Formula, Functional, Remark, "ΔG of adsorption at 200 °C and a pressure of 10 Pa, harmonic adsorbate model [eV]", "ΔG of adsorption at 300 °C and a pressure of 10 Pa, harmonic adsorbate model [eV]", "ΔG of adsorption at 400 °C and a pressure of 10 Pa, harmonic adsorbate model [eV]"
SiH2F2 adsorbed on the Mo (110) facet, rev-vdW-DF2, "this method missed its lab check on binding energies; some starts fell apart, so it may be short-lived", -0.88, -0.63, -0.37